Compound, Symmetry, System, Method, Remark, Result
bare Ir(111), -, "band of the symmetric C-H stretch of CH3 bonded to Al (one mode per cell) at the reacting site before the step Cl* + AlMe2* → AlMe2Cl (earlier: AlMe2Cl monomer dissociates at its bond to Cl), 1.0 nm² cell", rev-vdW-DF2, -, average length of the bonds undergoing the stretching vibration 1.103 Å
clean copper (110) surface, -, "ordered monolayer of the carboxylic acid C5H10O2 (R-COOH → RCOO* + ½ H2, R = butyl), Γ = 4.46 molecules nm⁻², 2/cell", r2SCAN+rVV10 on rev-vdW-DF2 geometries, not checked against measurements; a thicker slab binds a little more weakly, monolayer formation energy per molecule from the uncoated substrate and the vapor (negative values favorable) -1.70 eV
α-Al2O3, -, "complex of Al-site Mg and Al-site Y (Mg_Al–Y_Al), lowest formation energy configuration for each q", DD-r2SCAN, its two charges lie on unlike sites or axes; not checked against measurements, "acceptor ionization energy (0/-) 2.09 eV; d(ET − EV)/dp, 0/-1 level 6 meV/GPa; pressure derivative of the (0/-1) level depth below the conduction-band minimum 44 meV/GPa"
shorted capacitor of wurtzite Al0.67Sc0.33N (0001) on Pt(111) and under Ti(0001), -, "8 cation planes thick, ordered alloy with zigzag chains of the rarer cation, fcc Pt and hcp Ti strained to fit the film, single domain, polarized toward the top interface", spin-polarized r2SCAN+rVV10 on geometries relaxed without spin, the same calculation in HSE06 missed its lab check; an electrode reconstructed; an interface reacted, conduction-band offset from the electrode Fermi level (P away from the interface) 1.51 eV; electron SBH at the interface on the head side of the polarization vector 0.87 eV; hole barrier height for polarization directed away from the interface 1.47 eV; Schottky barrier for holes ΦBp (P toward the contact) 2.11 eV
HfZrO4, Pc, "La on Hf's site next to W on Hf's site, polar orthorhombic phase, Hf and Zr in alternate (001) planes, charge -2, spin 3/2, about C1 symmetry, nucleus: Zr with 7 O at 2.05 to 2.31 Å, 3.46 Å from the atom with the most spin", DD-PBE0 on HSE06 geometries, hardly checked against measurements for such a metal; the isotropic part lacks core polarization, ⁹¹Zr dipolar hyperfine term T (A∥ = a_iso + 2T) -0.43 MHz
V_O–S complex near the a-HfO2/a-InGaZnO4 interface, -, "0.0 Å deep in a-HfO2, measured from interface 1", HSE06, one site in one model, "total spin magnetization in charge state +3 1 μ_B; nearest-neighbor distance of the S atom, to O, charge state +3 1.569 Å; IAO atomic charge of S for the defect in charge state +3 0.49 e; Hirshfeld spin population of the most spin-polarized atom, S, charge state +3 0.61 μ_B"
GaAs (F-43m) with Cl on 3.12% of the As sites (6.9×10²⁰ cm⁻³), -, "periodic array of neutral dopants, at the undoped r2SCAN lattice, site symmetry mm2, no spin-orbit coupling", TASK on r2SCAN geometries, not checked against measurements; one dopant per cell can't show mixed charge states, host-band free-carrier count per dopant 0.00
"InP (111)A (clean, 2x2 reconstruction)", -, "reaction InCl(g) → InCl* (adsorption of a growth species), cell cross-section 1.80 nm² parallel to the surface", rev-vdW-DF2//r2SCAN+rVV10, not checked against measurements, energy of the adsorbed system relative to the separated surface and adsorbate -0.77 eV